DFT results

[HSE06@PBE] ordered Mg0.5Cd0.5SnO3 (R3), +2% (0001) biaxial strain: calculated lowest direct band-gap energy E_dir = 2.980 eV
[LDA] MnPtGe (P63/mmc), ISPIN = 1 (remark: doubtful: it includes the strain energy of another functional's geometry): energy referenced to the solution from a ferromagnetic initial guess = 550.0 meV per Mn atom